DFT results

At the DFT-PBEsol level, WMoO6 in R3m, No. 160 (uniaxial strain ∥ [0001]: +2%, transverse dimensions constant) shows an energy relative to the unstrained cell of 3.533 meV/atom and a uniaxial stress, positive in tension of 3.950 GPa.